Calculated properties

When a hexagonal MnAs(10-10)/cubic YPd3(100) junction is calculated with r²SCAN+rVV10, the separation work is 2.58 J/m^2, the shortest interatomic distance across the interface is 2.38 Å and the V_CPD is 0.10 eV.
We ran r²SCAN+rVV10 with HSE06 band edges on an Ag(110) contact to monolayer MoSi2N4 (remark: this method failed a lab check: a barrier's change between two contacts, against spectra) and found that its Schottky barrier Φ_n is 0.072 eV and its Schottky barrier Φ_p is 2.305 eV.
We ran DFT-r2SCAN on a ScGa3/4H-SiC(0001) stack and found that its interfacial energy γ is 1.23 J/m^2.
We ran r²SCAN+rVV10 on a rhombohedral RbHoSe2(10-14)/cubic Mg2Si(110) junction and found that its separation work is 0.79 J/m^2, its shortest interatomic distance across the interface is 2.70 Å and its dipole potential step across the interface is -1.52 eV.
When amorphous Y0.6B0.4O0.91N0.39/GaN is calculated with r²SCAN with hybrid band edges (remark: a learned potential made the glass; this method failed a lab check: barrier for electrons), the conduction band offset (Y0.6B0.4O0.91N0.39 relative to GaN) is 1.717 eV.
When a Hf(0001) contact to monolayer phosphorene is calculated with r²SCAN+rVV10 with HSE06 band edges (remark: the sheet didn't stay whole; this method failed a lab check: a barrier's change between two contacts, against spectra), the Schottky barrier Φ_n is 0.80 eV and the Schottky barrier Φ_p is 0.717 eV.
We ran DFT-r2SCAN on a Pd2Ge/GaN(0001) stack and found that its interfacial energy γ is 1.85 J/m^2.
We ran r²SCAN+rVV10 on an Au(001) coating on corundum-type Al2O3(0001) and found that its interfacial distance is 2.26 Å.